Computed values

the vanadium oxide V₉O₁₇ in No. 2 was studied in r2SCAN-L (remark: doubtful: the cells may differ in a second way, such as a distortion that only some of them made, so their differences needn't come from the stated change), where its electronic density of states near the Fermi level (within about 0.4 eV) equals 0.461 states/eV per atom and its largest local spin magnetic moment μ_spin equals 1.412 μB. thallium hexachlorostannate (Tl₂SnCl₆) in No. 225 (+0.75% (001) biaxial strain) was studied in GGA-PBEsol, where its ρ equals 5.084 g cm⁻³, its mean nearest-neighbor separation equals 2.673 Å, its distance from chlorine to the closest atom in its first coordination shell equals 2.435 Å, its maximum first-shell bond length around chlorine equals 2.443 Å and its ε_zz (z normal to the (001) plane) equals -0.789 %. ScBi3Al2O9 in C2/m (on the lattice of ScBi3Fe2O9) was studied in GGA-PBEsol, where its theoretical direct gap E_g,dir equals 1.467 eV. Within GGA-PBEsol, MnHgTe2 in R-3m (spins up-up-down-down) is found to have a net magnetic moment μ of 0.00 Bohr magnetons per atom. Within sX-LDA, S₃SeVW in No. 156 is found to have a theoretical bandgap of 0.00 eV. molybdenum phosphide (MoP) in No. 194 (-2% (0001) biaxial strain) was studied in r2SCAN meta-GGA, where its length of lattice vector a equals 3.165 Å, its lattice parameter c equals 6.490 Å, its ρ equals 7.486 g cm⁻³, its mean nearest-neighbor separation equals 2.444 Å, its distance from molybdenum to the closest atom in its first coordination shell equals 2.444 Å and its maximum first-shell bond length around molybdenum equals 2.444 Å. Experimentally, unstrained MoP (hexagonal, P-6m2) has a density of 7.34 g/cm³ (298 K). Within AM05, intermetallic Mn₄Pt₂CuAg in No. 21 is found to have an electronic density of states near the Fermi level (within about 0.2 eV) of 0.426 states/eV per atom, a DOS spin polarization near E_F of 0.68 % and a largest local spin magnetic moment μ_spin of 3.404 μB. intermetallic CoPtPd₂ in No. 47 was studied in EAM (force field), where its V/N equals 13.9 Å3/atom. the bismuth molybdenum nitride BiMoN₃ in No. 40 (+2% [100] uniaxial strain) was studied in r2SCAN meta-GGA, where its hole effective mass (harmonic mean over directions) equals 0.477 m_e, its ΔE vs. the undeformed cell equals 3.679 meV atom⁻¹ and its uniaxial stress (tension positive) equals 3.813 GPa. Within GGA-PBEsol, V6CrGe in Pm-3 (+2.4% uniaxial strain along [001], other dimensions held) is found to have a theoretical bandgap of 0.00 eV. Within r2SCAN+SOC, intermetallic Sc₄ZrAu in No. 123 is found to have an electronic density of states near the Fermi level (within about 0.2 eV) of 1.361 states/eV per atom. Within r2SCAN meta-GGA, GaTaO4 in Cmmm is found to have an electron effective mass of 0.66 m_e. Within GGA-PBEsol, intermetallic Ta₄Pd in No. 87 (at 10 gigapascals) is found to have an electronic density of states near the Fermi level (within about 0.2 eV) of 0.854 states/eV per atom. Within HSEsol+SOC, Sc4CdCu2Zn in R-3m (+0.75% biaxial strain in the (0001) plane) is found to have a theoretical bandgap of 0.00 eV. Within r2SCANh, LiCa2AgCl6 in R3 (+1% biaxial strain in the (0001) plane) is found to have a theoretical bandgap of 5.07 eV. Within PBEsol+SOC, the uranium iridium germanide UIr₂Ge₂ in No. 139 (+1% (001) biaxial strain) (remark: not the ground state; doubtful) is found to have an electronic density of states near the Fermi level (within about 0.2 eV) of 1.383 states/eV per atom, a largest local spin magnetic moment μ_spin of 1.443 μB and a largest absolute orbital contribution to an atom's magnetic moment of 2.468 μB. Within MEAM (force field), Fe2Pt in P-3m1 (at 20 GPa) is found to have a V/N of 11.7 Å3/atom. Within GGA-PBEsol, AlCa₄GaIr₂Ni₂ in No. 5 is found to have an electronic density of states near the Fermi level (within about 0.2 eV) of 0.544 states/eV per atom. the ruthenium chromium antimonide RuCrSb₂ in No. 26 (↑↑↓↓ spin order) was studied in OFR2, where its net magnetic moment μ equals 0.00 Bohr magnetons per atom. the rubidium iron fluoride Rb₂FeF₅ in No. 123 (-3% [001] uniaxial strain) was studied in HSE06 hybrid DFT (remark: doubtful: two programs disagree under PBEsol), where its theoretical bandgap equals 4.89 eV. the chromium nickel silicide CrNiSi in No. 62 (parallel spin alignment) was studied in HSE06 hybrid DFT, where its largest local spin magnetic moment μ_spin equals 3.073 μB. Within HSE06 hybrid DFT, LiAgSc2Se4 in I-4 is found to have a theoretical direct gap E_g,dir of 3.253 eV, a G_H of 9.60 GPa, an aggregate Young's modulus Y (VRH) of 26.57 GPa, a single-crystal elastic constant C11 of 44.92 GPa, a single-crystal elastic constant C12 of 32.51 GPa and a single-crystal elastic constant C13 of 35.15 GPa. Within r2SCAN meta-GGA, RbV2S2O in P4/mmm (on the lattice of CsV2S2O) is found to have a net magnetic moment μ of 0.00 Bohr magnetons per atom. Within MS2, Na₂Se₄SiSr in No. 121 (remark: doubtful: it includes the strain energy of another functional's geometry) is found to have a formation energy from the elements of -1.21 eV/atom.